Computed values

amorphous InGaZnO4, O atom (of those within 4 Å) whose 1s level changes most at an O vacancy (charge 0) | r²SCAN with half a core hole (remark: such values missed their lab check; a learned potential made the glass; some sites may ionize in a larger cell; some sites include a lasting rearrangement of the glass) | change in onset energy of an atom's O K-edge absorption on introducing the defect, highest of 64 sites 0.44 eV | spread (1 s.d.) of the X-ray absorption onset shift at the oxygen K edge among 64 sites 0.39 eV | O K-edge onset shift relative to the same atom without the defect, averaged over the 3 sites bonded to 2 Ga and 1 Zn -0.31 eV | O K-edge onset shift relative to the same atom without the defect, averaged over the 6 sites bonded to 1 Ga and 2 Zn -0.29 eV | O K-edge onset shift relative to the same atom without the defect, averaged over the 6 sites bonded to 2 In and 1 Ga -0.30 eV | shift of the onset of the O K-edge absorption (relative to the same atom without the defect, mean over the 8 sites where it's bonded to 2 In, 1 Ga and 1 Zn) -0.36 eV